| crystal | case | method | remark | C_Q(⁷¹Ga) [MHz] | EFG tensor asymmetry |
|---|---|---|---|---|---|
| amorphous-phase Ga2O3 | Ga atom (bonded to 4 O; 2.60 Å from the defect) at interstitial H (charge -1; as H on metal; nearest metals Ga at 1.6 Å, Ga at 2.2 Å, Ga at 2.5 Å, Ga at 2.6 Å and Ga at 3.2 Å) | DFT (r2SCAN) | such values missed their lab check; a learned potential made the glass; usually not the lowest form at this charge; includes a lasting rearrangement of the glass | -15.1 | 0.69 |